compound; space group; method; result
monoclinic InCuGe2P4; Pc; r²SCAN, averaged at 300 K; direction-averaged hole mass 0.48 m_0
rhombohedral Mg2P2Se6; R-3; r²SCAN, averaged at 300 K; direction-averaged hole mass 1.03 m_0
hexagonal LaTlSe2; P63/mmc; r²SCAN+rVV10, averaged at 300 K; direction-averaged hole mass 0.40 m_0
TlAlO2; R-3c; r²SCAN, averaged at 300 K; direction-averaged hole mass 1.36 m_0
orthorhombic In2TlCl3; Cmcm; r²SCAN, averaged at 300 K; direction-averaged hole mass 0.47 m_0
pyrochlore yttrium pyrogermanate; Fd-3m; r²SCAN, averaged at 300 K; direction-averaged hole mass 2.58 m_0
ZrBr2; P63/mmc; r²SCAN, averaged at 300 K; direction-averaged hole mass 0.67 m_0
monoclinic ZnMnCaP2; P21/m; r²SCAN, averaged at 300 K; direction-averaged hole mass 0.50 m_0
orthorhombic Zn2LiBO4; Pnma; r²SCAN, averaged at 300 K; direction-averaged hole mass 3.03 m_0
tetragonal Zn5Bi2S8; P-4m2; r²SCAN+rVV10, averaged at 300 K; direction-averaged hole mass 2.39 m_0
trigonal SnPbK2Sb2; P3m1; r²SCAN+rVV10, averaged at 300 K; direction-averaged hole mass 0.33 m_0
orthorhombic HfGeTe4; Pmn21; a calculation of effective masses (r²SCAN on HSE06+D3's structure, without spin-orbit coupling); "direction-averaged hole mass 0.52 m_0; electron DOS mass 0.84 m_0; m*_e along the lightest axis 0.43 m_0; largest principal value of the conduction-band effective mass tensor 0.65 m_0; interband spacing to the next-higher band at the electron band edge 0.03 eV; DOS effective mass m_d* for holes 0.61 m_0"
orthorhombic Au2SrGeS4; I222; PBE, averaged at 300 K; direction-averaged hole mass 0.72 m_0
hexagonal Ga2SrP2; P63/mmc; r²SCAN+rVV10, averaged at 300 K; direction-averaged hole mass 0.18 m_0
I-copper tungsten sulfide; -; r²SCAN+D4, averaged at 300 K; direction-averaged hole mass 1.33 m_0
cubic NiMgCaH4; P213; r²SCAN+rVV10, without spin-orbit coupling, averaged at 300 K; direction-averaged hole mass 1.83 m_0
P-gold(I) bromide; -; r²SCAN, averaged at 300 K; direction-averaged hole mass 0.66 m_0
tetragonal Tl5Se2Cl; I4/mcm; r²SCAN+rVV10, averaged at 300 K; direction-averaged hole mass 0.24 m_0
tetragonal SnSrBa; P4/nmm; r²SCAN+rVV10, averaged at 300 K; direction-averaged hole mass 0.44 m_0
tetragonal aluminum antimonate (AlSbO4); I41md; a calculation of effective masses (r²SCAN on HSE06's structure, without spin-orbit coupling); "direction-averaged hole mass 1.48 m_0; electron DOS mass 0.33 m_0; m*_e along the lightest axis 0.30 m_0; largest principal value of the conduction-band effective mass tensor 0.36 m_0; interband spacing to the next-higher band at the electron band edge 2.45 eV; DOS effective mass m_d* for holes 1.44 m_0"
tetragonal CaNa2SbH; P4/mmm; r²SCAN+rVV10, averaged at 300 K; direction-averaged hole mass 0.40 m_0
BeIn2Te4; I-42m; r²SCAN+rVV10, averaged at 300 K; direction-averaged hole mass 0.54 m_0
orthorhombic potassium peroxide (K2O2); Immm; r²SCAN, averaged at 300 K; direction-averaged hole mass 5.41 m_0
tetragonal Ga2BeSe4; I-42m; r²SCAN, averaged at 300 K; direction-averaged hole mass 0.71 m_0